{"formula": "Ni2ZnAl2", "sg": "P-3m1", "xc": "PET-OMat-S (machine-learned potential)", "formation energy [eV per atom]": -0.4}